compound & space group & system & functional & result \\
\hline
Sb2S3 & - & sheet, +0.5% biaxial strain in its plane & DFT-PBEsol & mean NN distance 2.699 angstrom; separation of the outermost nuclei along the surface normal 6.430 angstrom; shortest Sb nearest-neighbour distance 2.658 angstrom; longest Sb–X distance (X = first-shell neighbor) 2.867 angstrom \\
ordered W0.5Mo0.5O3 & Amm2 & +3% biaxial (001) strain at constant perpendicular cell length & rev-vdW-DF2 & mean NN distance 1.834 angstrom; shortest W nearest-neighbour distance 1.711 angstrom; longest W–X distance (X = first-shell neighbor) 1.988 angstrom \\
TlInSSe & P4/mmm & +3.6% biaxial (100) strain at constant perpendicular cell length & DFT-PBE & mean NN distance 3.010 angstrom; shortest Se nearest-neighbour distance 3.010 angstrom; longest Se–X distance (X = first-shell neighbor) 3.029 angstrom \\
ordered Mg0.25Zn0.75O & P3m1 & +2.4% biaxial (0001) strain at constant perpendicular cell length & DFT-PBEsol & mean NN distance 2.007 angstrom; shortest O nearest-neighbour distance 1.999 angstrom; longest O–X distance (X = first-shell neighbor) 2.016 angstrom \\
MoCrO6 & Amm2 & +3.6% biaxial (001) strain at constant perpendicular cell length & DFT-PBEsol & mean NN distance 1.694 angstrom; shortest Cr nearest-neighbour distance 1.582 angstrom; longest Cr–X distance (X = first-shell neighbor) 1.805 angstrom \\
GaAl2P3 & P3m1 & on the lattice of GaAl2As3 & DFT-PBEsol & mean NN distance 2.456 angstrom; average distance from the P site to its 4 nearest neighbors 2.457 angstrom \\
HfWO5 & Pmn21 & +1% biaxial (010) strain at constant perpendicular cell length & DFT-PBEsol & mean NN distance 1.900 angstrom; shortest Hf nearest-neighbour distance 1.969 angstrom; longest Hf–X distance (X = first-shell neighbor) 2.155 angstrom \\
BAlSb2 & P-4m2 & uniaxial ε_[110] = +2.4%, ε_⊥ = 0 & DFT-PBE & mean NN distance 2.464 angstrom; shortest B nearest-neighbour distance 2.402 angstrom; longest B–X distance (X = first-shell neighbor) 2.402 angstrom \\